Calculated properties

crystal, space group, theory, remark, theoretical band gap [eV], observed
CsMnSbCl6, "P312, No. 149", HSE06, -, 4.31, -
CaNi2O4 (calcium nickel oxide), "C2/c, No. 15", HSE06, -, 2.43, -
NiCrO(PO4), C2/c, HSE06, -, 3.98, -
La3(BO3)S3, "P-1, No. 2", HSE06, -, 2.50, -
KClF, I4/mmm, r2SCAN, -, 3.16, -
CuPdBr6 (copper palladium bromide), "C2/m, No. 12", HSE06, -, 1.38, -
quadruple perovskite HoCu3Fe4O12, -, HSE06, 4f levels left out, 2.05, -
Ba3MgTaNbO9, "P3m1, No. 156", HSE06, -, 4.52, -
LiRaH3, Pm-3m, r2SCAN, -, 3.05, -
cheremnykhite (Pb3Zn3V2TeO14), -, HSE06, -, 4.31, band gap 3.68 eV (trigonal)
Co5O8 (cobalt oxide), "C2, No. 5", HSE06, -, 1.98, -
RbCe(CO3)2, C2/c, HSE06, -, 4.41, -
BiCdCl, Cm, HSE06, -, 0.87, -
Ag3NiPd3O8 (silver nickel palladium oxide), "C2/m, No. 12", HSE06, -, 0.00, -
CaMgNp2O8, Cmmm, r²SCAN+U, -, 1.94, -
Ba2As2Te5, "P21, No. 4", HSE06, -, 0.70, -